Task: estimate the HSEsol result for an orthorhombic ZnO(001) slab in Pnma, No. 62 (10.4 Å thin film).
Answer: theoretical electronic band gap 2.7 eV
Experimentally, bulk ZnO (wurtzite, P63mc) has a band gap of 3.37 eV (bulk).

Q: What does DFT (PBEsol) give for Pt(Rh) in rhombohedral SrRhZnIn in R3m, No. 160 (sublattice concentration 1/8)?
A: The density of states N(E) averaged over approximately E_F ± 0.4 eV is 0.558 states/eV per atom.

Task: estimate the rVV10 result for orthorhombic Ta2Ru5Rh in Amm2, No. 38.
Answer: volume per atom 15 Å³/atom

Task: estimate the hybrid DFT (HSE06) result for neutral V(Cu) in orthorhombic CuIrGeS4 in Imma, No. 74 (supercell of 28 atoms).
Answer: theoretical widest band gap in the vicinity of the Fermi level 1.358 eV and theoretical HOMO-LUMO gap 0.000 eV

Q: What does hybrid DFT (HSE06) give for tetragonal La4Fe2AlGaC2 in I4/mmm, No. 139 (remark: doubtful: the cell and its end members may not have kept one structure)?
A: The mixing energy relative to La2FeGaC and La2FeAlC in the P4/mmm structure is 0.672 meV/atom.

Q: What does DFT (PBEsol) give for rhombohedral In2CrAlO6 in R3, No. 146?
A: The lattice parameter a is 5.202 Å, the lattice parameter c is 13.49 Å, the mass density is 6.373 g cm⁻³, the ⟨d_NN⟩ is 1.966 Å and the average distance from In to its 6 nearest neighbors is 2.197 Å.

Q: What does optB88-vdW give for Se(C) in Ti2GaC MAX phase in P6_3/mmc, No. 194 (sublattice concentration 1/8) (remark: doubtful: it includes the strain energy of another functional's geometry)?
A: The energy of substitution is 2.2 eV.

Q: What does SOGGA give for Br(O) in cubic MgO2 in Pa-3, No. 205 (sublattice concentration 1/32)?
A: The energy of substitution is 3.6 eV.

Q: What does r²SCAN+SOC give for Zr(Sc) in trigonal ScNi2P2 in P-3m1, No. 164 (sublattice concentration 1/6)?
A: The energy of substitution is -0.1 eV.

Q: What does rVV10 give for a 2D slab of rhombohedral SrTl2O2 in R-3m, No. 166 (2-layer)?
A: The electron affinity (EA) is 3.2 eV.

Q: What does hybrid DFT (HSE06) give for Ga(Si) in cubic LiNi2Si in Fm-3m, No. 225 (sublattice concentration 1/8)?
A: The density of states N(E) averaged over approximately E_F ± 0.4 eV is 0.432 states/eV per atom.

Task: estimate the GW (G0W0@r²SCAN) result for Ru(In) in InVO4-V (sublattice concentration 1/8) (remark: doubtful).
Answer: theoretical widest band gap in the vicinity of the Fermi level 1.154 eV

Q: What does DFT (r2SCAN) give for Pb(In) in tetragonal Y3Ru2In in P4/mmm, No. 123 (sublattice concentration 1/4)?
A: The energy of substitution is 0.0 eV.

Q: What does MACE-MPA-0 (machine-learned potential) give for Y6Ga2Se9S3 in P1?
A: The volume per atom is 26 Å³/atom.

Q: What does MACE-MPA-0 (machine-learned potential) give for Pb6SSe5 in C2/m?
A: The volume per atom is 30 Å³/atom.

Q: What does v2-sregTM give for a (001)-oriented film of Ru2Co3 (thickness ≈ 13 Å, indexed as {110} in the underlying cubic cell, Ir substituted for the outermost Ru)?
A: The net magnetization is 1.2 μB/atom.